We ran MACE-MPA-0 (machine-learned potential) on Mo4SSe5Te2 (Pm) (remark: doubtful: it includes the strain energy of another functional's geometry) and found that its ΔE$_{f}$ is -0.5 eV atom⁻¹. We ran r2SCAN meta-GGA on Mn3 N1 Rh1 (Pm$\bar{3}$m) (remark: doubtful: a missing or small moment may come from starting with too little spin, or none) and found that its ΔE$_{f}$ is 0.1 eV atom⁻¹. We ran DFT-LDA on Ge2 S1 Se1 (R$\bar{3}$m) (remark: doubtful: it includes the strain energy of another functional's geometry) and found that its ΔE$_{f}$ is -0.3 eV atom⁻¹. When HfAlN (P31m) is calculated with DFT (PBE), the ΔE$_{f}$ is -0.6 eV atom⁻¹. When B2 cobalt aluminide is calculated with DFT (PBEsol), the ΔE$_{f}$ is -0.6 eV atom⁻¹. Measurements on it find a formation enthalpy of -26.4 kcal/mol (CsCl type). We ran DFT (PBE) on PtCo2NiSi4 (Pm) and found that its ΔE$_{f}$ is -0.6 eV atom⁻¹. When Al3Ta3N8 (Pm) is calculated with SevenNet-l3i5 (machine-learned potential), the ΔE$_{f}$ is -1.1 eV atom⁻¹. We ran rev-vdW-DF2 on Ge3 S2 Se2 Sn1 (Pm) and found that its ΔE$_{f}$ is -0.4 eV atom⁻¹. When HfTiNbN3 (Imm2) is calculated with r2SCAN meta-GGA (remark: doubtful: it includes the strain energy of another functional's geometry), the ΔE$_{f}$ is -1.7 eV atom⁻¹. When Nb1 O4 Si1 (P2) is calculated with DFT-LDA (remark: doubtful: it includes the strain energy of another functional's geometry), the ΔE$_{f}$ is -2.7 eV atom⁻¹. We ran DFT (PBE) on Li2 Ni1 S4 Ti1 (P2/m) (remark: doubtful: it includes the strain energy of another functional's geometry) and found that its ΔE$_{f}$ is -1.0 eV atom⁻¹. We ran PET-OMat-S (machine-learned potential) on Mn6 Ni1 Pt5 (Pmmm) and found that its ΔE$_{f}$ is -0.3 eV atom⁻¹. We ran DFT (PBEsol) on Ga2 Ge1 In2 Te5 (R3m) and found that its ΔE$_{f}$ is -0.2 eV atom⁻¹. We ran r2SCAN meta-GGA on Ag1 Cu1 Li4 Sb2 (R3m) (remark: doubtful: it includes the strain energy of another functional's geometry) and found that its ΔE$_{f}$ is -0.5 eV atom⁻¹. When Br5 Cl1 Cs2 Pb2 (Fmm2) is calculated with r2SCAN meta-GGA, the ΔE$_{f}$ is -1.6 eV atom⁻¹. When C1 In2 N1 (P4/mmm) is calculated with r2SCAN+SOC (remark: doubtful: it includes the strain energy of another functional's geometry), the ΔE$_{f}$ is 0.8 eV atom⁻¹. We ran r2SCAN+D3(BJ) on Al3 As5 In2 (R3m) and found that its ΔE$_{f}$ is -0.5 eV atom⁻¹. When Al4 Cd1 O8 Zn1 (Cm) is calculated with SevenNet-0 (machine-learned potential), the ΔE$_{f}$ is -2.4 eV atom⁻¹. When Hf1 N2 V1 (P$\bar{3}$m1) is calculated with revPBE (remark: doubtful: it includes the strain energy of another functional's geometry), the ΔE$_{f}$ is -1.1 eV atom⁻¹. We ran DFT-LDA on Mo1 Se3 Te1 W1 (P3m1) (remark: doubtful: it includes the strain energy of another functional's geometry) and found that its ΔE$_{f}$ is -0.5 eV atom⁻¹. We ran DFT (PBEsol) on K1 O6 Sc1 Ti2 (Amm2) (remark: doubtful: it includes the strain energy of another functional's geometry) and found that its ΔE$_{f}$ is -3.0 eV atom⁻¹. When C1 Ge1 Sn2 (P$\bar{4}$m2) is calculated with PET-OMAD-S (machine-learned potential), the ΔE$_{f}$ is 0.6 eV atom⁻¹. When WMoO4 (P-421m) is calculated with DFT (PBE), the ΔE$_{f}$ is -1.9 eV atom⁻¹. When Ni1 Pt1 Ru3 Si5 (P4mm) is calculated with PET-OMat-S (machine-learned potential), the ΔE$_{f}$ is -0.4 eV atom⁻¹.